K<sub>2</sub>NHS<sub>2</sub>O<sub>7</sub> (No. 14) by DFT-r2SCAN => electron density of states mass 1.5 m_e, effective density of conduction states at 300 K 4.7e+19 per cm³, distance to the next conduction band 0.00 eV, hole mass 14 m_e, hole density of states mass 12 m_e, effective density of valence states at 300 K 1.1e+21 per cm³
RbKNbCl<sub>6</sub> (No. 163) by r2SCAN+rVV10 => energy above hull 74 meV/atom, cohesive energy 3.73 eV/atom, density 2.47 g/cm³
Y<sub>6</sub>SiP<sub>2</sub>Te<sub>3</sub> (No. 12) by r2SCAN+rVV10 => reflectance (450 nm) 31 %, reflectance (550 nm) 30 %, reflectance (633 nm) 32 %, reflectance (650 nm) 32 %
Ti<sub>4</sub>FeCu (No. 123) by DFT-r2SCAN => unscreened plasma energy of free electrons 3.61 eV, least unscreened plasma energy over polarisations 2.39 eV, lowest plasmon 11.49 eV, sunlight absorbed by an opaque piece 41 %, daylight through a 10 nm film 15 %, width of hyperbolic range 0.00 eV
Nb<sub>6</sub>InSn (No. 38), recoil-free γ-ray resonance absorption by tin-119 by DFT-r2SCAN => isomer shift against CaSnO3 or SnO2 (Sn) 1.45 mm/s, quadrupole splitting (Sn) 0.09 mm/s, field gradient Vzz (Sn) -0.95 ×10²¹ V/m², field gradient's asymmetry (Sn) 0.94
TaNiLaSrO6 (F-43m) by DFT-HSE06 => sizes of the largest moments within atomic spheres (Ni) 1.71 μB
C<sub>4</sub>H<sub>6</sub>N<sub>6</sub>O (No. 9) by r2SCAN+rVV10 shifted to the HSE06 gap => refractive index at long wavelengths 1.72, electronic permittivity 2.94, refractive index at 589 nm 1.74, birefringence at long wavelengths 0.207, birefringence at 589 nm 0.222, Abbe number 35
La<sub>2</sub>Rh<sub>2</sub>PtSi<sub>3</sub> (No. 38) by DFT-r2SCAN => mean Bader charge (La) 1.60 e, mean Bader charge (Rh) -0.94 e, mean Bader charge (Pt) -1.57 e, mean Bader charge (Si) 0.09 e